Compound & Case & Functional & Average length of the Cr–O bonds [angstrom] & Closest approach of carbon and hydrogen atoms in different molecules [angstrom] & Closest approach of oxygen and hydrogen atoms in different molecules [angstrom] & Shortest intermolecular d(H···H) [angstrom] \\
\hline
solid Cr(C7H9O2)3 (C7H9O2 has SMILES CC(=O)C1=C([O-])CCC1) & molecular crystal, space group P21/c, 4 formula units per primitive cell, hypothetical packing copied from the Al analogue & rev-vdW-DF2 & 1.966 & 2.49 & 2.28 & 2.14 \\